r2SCAN ΔSCF on r2SCAN+rVV10 geometries predicts that a Zn atom (bonded to 3 O of the surface) of the adsorbed product of the step O-H* + O-ZnMe* → (O)2Zn* + CH4 (earlier: ZnMe2 binds at O-H and loses Me as CH4) on amorphous SiO₂ with 4.1 OH groups/nm² (coverage 0.69 per nm²) (remark: not checked against measurements; one small patch, and a learned potential made the glass; the surface is metastable, as it has a lower form; the product may have lower forms) has a core-level Zn 2p3/2 binding-energy shift (relative to Zn bonded to 2 C in gaseous ZnMe2) of 0.21 eV, an initial-state part of the Zn 2p3/2 shift (relative to Zn bonded to 2 C in gaseous ZnMe2) of 0.43 eV and a final-state (screening) part of the Zn 2p3/2 shift (relative to Zn bonded to 2 C in gaseous ZnMe2) of -0.22 eV.
PBEsol ΔSCF on r2SCAN+rVV10 geometries predicts that a surface Zn atom (bonded to 3 O, and to N of the adsorbate; 1.1 Å below the adsorbate-free surface's top heavy atom) beside the adsorbed product of the step O-H* + Sn(iPr)(NMe2)3 → O-Sn(iPr)(NMe2)2* + HNMe2 on hydroxylated wz-ZnO(0001) (5.6 μ-OH nm⁻²) (coverage 0.92 per nm²) (remark: its lab check passed, but had no case like this; the slab has an unscreened polarization field; the slab's own field lowers the top's lines by roughly 0.2 eV against the substrate's; the product may have lower forms) has a Zn 2p3/2 binding energy shift relative to the substrate peak of 0.00 eV.
r2SCAN ΔSCF on r2SCAN+rVV10 geometries gives a surface Zn atom (bonded to 4 O; 2.6 Å below the adsorbate-free surface's top heavy atom) beside the adsorbed product of the step O-H* + O-AlCl2* → (O)2AlCl* + HCl (earlier: AlCl3 monomer binds at O-H and loses Cl as HCl) on amorphous InGaZnO₄ with 6.9 OH groups/nm² (coverage 0.86 per nm²) (remark: its lab check passed, but had no case like this; one small patch, and a learned potential made the glass; the surface is metastable, as it has a lower form; the product may have lower forms) a Zn 2p3/2 binding energy shift relative to the substrate peak of -0.02 eV, an initial-state Zn 2p3/2 chemical shift referenced to the substrate signal of -0.11 eV and a final-state term of ΔEB(Zn 2p3/2) relative to the substrate peak of 0.09 eV.
HSE06 ΔSCF on r2SCAN+rVV10 geometries predicts that a Zn atom (in C2H5Zn; bonded to C, and to 2 O of the surface) of the adsorbed product of the step O-H* + ZnEt2 → O-ZnEt* + C2H6 on bixbyite (Ia-3) Y₂O₃ with a hydroxylated (111) face carrying bridging OH at an areal density of 3.1 nm⁻² (coverage 0.52 per nm²) (remark: not checked against measurements; the product may have lower forms) has a chemical shift of the Zn 2p3/2 binding energy relative to Zn bonded to 2 C in gaseous ZnEt2 of -2.42 eV.
PBEsol ΔSCF on r2SCAN+rVV10 geometries gives a Zn atom (in HOZn; bonded to O, and to 2 O of the surface) of the adsorbed product of the step O-ZnEt* + H2O → O-Zn(OH)* + C2H6 (earlier: ZnEt2 binds at O-H and loses Et as C2H6) on hydroxylated (1̄11) face of monoclinic-phase HfO₂ bearing 2.3 terminal and 2.3 bridging OH groups per square nanometer (coverage 0.76 per nm²) (remark: not checked against measurements; the product may have lower forms) a chemical shift of the Zn 2p3/2 binding energy relative to Zn bonded to 2 C in gaseous ZnEt2 of -0.97 eV.